First-principles data

1. clean Ir(111) surface, surface Ir atom (bonded to 9 Ir, and to F of the adsorbate; level with the adsorbate-free surface's top heavy atom; one of 3 alike) beside reacted SF6 (split into F3S (on Ir) and 3 × F (on Ir)), coverage = 0.98/nm2: PBEsol ΔSCF on r2SCAN+rVV10 geometries (remark: its lab check passed, but had no case like this; other products may be lower) Ir 4f7/2 XPS peak position on a Fermi-referenced binding-energy scale calibrated with one measured line 60.89 eV, Ir 4f7/2 core-level shift with respect to the substrate line 0.08 eV